Formula; Symmetry; Functional; Result
magnesium iron oxide (Mg₃FeO₄); Pm-3m, cubic; r2SCAN+U; lowest optical phonon frequency ω_opt(Γ) 210 1/cm
Na₂Zr(OH)₆; P-3, trigonal; r2SCAN+rVV10; "lowest optical phonon frequency ω_opt(Γ) 117 1/cm; maximum zone-center phonon frequency with LO-TO splitting 3712 1/cm; out-of-plane static dielectric constant 6.89"